Calculated properties

## Ta₅MoC₆ (C2/m), (100)-oriented surface, 4.7 Å thin film
DFT (PBEsol) results
E_surf: 3.71 J/m2

## bcc chromium, (111)-oriented surface, 4.9 Å thin film
AM05 results
remark: doubtful: it includes the strain energy of another functional's geometry
E_surf: 4.09 J/m2
experiment: Cr (Im-3m): mean surface energy 2.3 J/m² (at the melting point)

## ordered Sc₀.₅Al₀.₅N (I4₁/amd), (001)-oriented surface, 4.2 Å thin film
DFT (PBE) results
remark: doubtful: it includes the strain energy of another functional's geometry
E_surf: 1.35 J/m2

## TiGeSi (Imm2), (010)-oriented surface, 3.5 Å thin film
DFT (PBE) results
E_surf: 1.22 J/m2

## Sn₃Si₂CGe₄ (Imm2), (100)-oriented surface, 8.0 Å thin film
r2SCAN meta-GGA results
remark: doubtful: it includes the strain energy of another functional's geometry
E_surf: 0.97 J/m2

## Hg2ZnTe3 (Imm2), (010) surface, 13.8 Å film
DFT (PBEsol) results
remark: doubtful: it includes the strain energy of another functional's geometry
E_surf: 0.18 J/m2

## RuCoGeSi (P2₁), (100)-oriented surface, 13.9 Å thin film
DFT (PBEsol) results
E_surf: 2.20 J/m2

## WMoGe2Si2 (Amm2), (010) surface, 4.6 Å film
DFT (PBE) results
E_surf: 1.81 J/m2

## TiMoGe2Si2 (F222), (110) surface, 4.2 Å film
r2SCAN meta-GGA results
remark: doubtful: it includes the strain energy of another functional's geometry
E_surf: 1.27 J/m2

## Ga3PAs2 (Imm2), (010) surface, 11.8 Å film
DFT (PBEsol) results
E_surf: 0.70 J/m2

## Al3N2As (Imm2), (100) surface, 4.9 Å film
DFT (PBE) results
E_surf: 1.12 J/m2

## delafossite silver indium oxide (R3̄m), (112̄0)-oriented surface, 8.2 Å thin film
optB88-vdW results
remark: doubtful: it includes the strain energy of another functional's geometry
E_surf: 1.14 J/m2

## InGaAlAs₃ (Cm), (010)-oriented surface, 8.2 Å thin film
PET-OMat-S (machine-learned potential) results
E_surf: 0.55 J/m2

## Na2TaNbO6 (R-3), (11-20) surface, 5.5 Å film
DFT (PBE) results
E_surf: 0.69 J/m2

## Pt₃Se₄Te₂ (C2/m), (100)-oriented surface, 6.7 Å thin film
DFT (PBEsol) results
remark: doubtful: it includes the strain energy of another functional's geometry
E_surf: 0.69 J/m2

## TaTiC₂ (P4/mmm), (110)-oriented surface, 11.0 Å thin film
DFT (PBE) results
E_surf: 1.56 J/m2

## ZrTa₄C₅ (C2/m), (100)-oriented surface, 13.7 Å thin film
DFT (PBEsol) results
E_surf: 3.86 J/m2

## FeCo₂Pt₃ (C2/m), (010)-oriented surface, 7.6 Å thin film
EAM (force field) results
E_surf: 2.61 J/m2

## SrPbF₄ (R3̄m), (112̄0)-oriented surface, 6.2 Å thin film
SevenNet-0 (machine-learned potential) results
E_surf: 0.45 J/m2

## Ga₃SbS₄ (I4/mmm), (100)-oriented surface, 13.7 Å thin film
DFT-LDA results
remark: doubtful: it includes the strain energy of another functional's geometry
E_surf: 0.32 J/m2

## ordered In₀.₂₅Ga₀.₇₅As (Cm), (010)-oriented surface, 8.2 Å thin film
SevenNet-l3i5+D3(BJ) (machine-learned potential) results
E_surf: 0.69 J/m2

## MnP-type WP (Pnma), (100) surface, 8.5 Å film
PET-OMat-S (machine-learned potential) results
E_surf: 2.14 J/m2

## quartz (silica) (P3₁21), (101̄0)-oriented surface, 15.9 Å thin film
MACE-MPA-0 (machine-learned potential) results
E_surf: 2.23 J/m2
experiment: surface energy 1.03 J/m² (quartz, (10-10) face)

## RbNiFeAs₂ (I4̄m2), (100)-oriented surface, 7.6 Å thin film
DFT-LDA results
remark: doubtful: it includes the strain energy of another functional's geometry
E_surf: 1.00 J/m2

## RhGe (Pnma), (100) surface, 8.5 Å film
PET-OMat-S (machine-learned potential) results
E_surf: 1.81 J/m2

## TaW (Cmmm), (010)-oriented surface, 4.6 Å thin film
WC results
remark: doubtful: it includes the strain energy of another functional's geometry
E_surf: 2.97 J/m2

## SrAgSF (P4/nmm), (100)-oriented surface, 6.1 Å thin film
r2SCAN meta-GGA results
E_surf: 0.88 J/m2

## ferroelectric lithium tantalate, (112̄0)-oriented surface, 5.1 Å thin film
MACE-MPA-0 (machine-learned potential) results
E_surf: 0.95 J/m2

## Hf4CN2 (I4/mmm), (100) surface, 4.5 Å film
DFT-LDA results
E_surf: 2.01 J/m2

## B2 PtAl, (110)-oriented surface, 8.7 Å thin film
DFT (PBE) results
remark: doubtful: it includes the strain energy of another functional's geometry
E_surf: 0.88 J/m2

## aluminum sulfide (Al₂S₃) (R3̄c), (0001)-oriented surface, 8.2 Å thin film
MACE-MPA-0 (machine-learned potential) results
E_surf: -0.03 J/m2

## WPtNi (Imm2), (100)-oriented surface, 5.4 Å thin film
DFT (PBE) results
remark: doubtful: it includes the strain energy of another functional's geometry
E_surf: 2.67 J/m2